Computed values

Crystal  Space group  Theory  Result
LaYLuF3Br6  Cm  r2SCAN+D3(BJ)  mean interatomic distance between lutetium and its 2 nearest neighbouring atoms 2.120 Å; mean interatomic distance between lanthanum and its 2 nearest neighbouring atoms 2.297 Å
LuYF2Cl4  C2  DFT-r2SCAN  mean interatomic distance between lutetium and its 2 nearest neighbouring atoms 2.119 Å; mean interatomic distance between yttrium and its 2 nearest neighbouring atoms 2.170 Å